Computed values

Calculations on (ClO2)GeF5 (C2221) with r²SCAN+rVV10 yield a mean electron mass of 17.00 m_e.
Calculations on CsLaS4Si (P21/m, monoclinic) with r²SCAN+rVV10 yield a mean electron mass of 1.60 m_e.
Calculations on Na2CeCrF8 (P-1) with r²SCAN+U yield a mean electron mass of 4.00 m_e.
With r²SCAN+rVV10, we obtain for K3Te6U2V (C2/m, monoclinic) a mean electron mass of 4.60 m_e.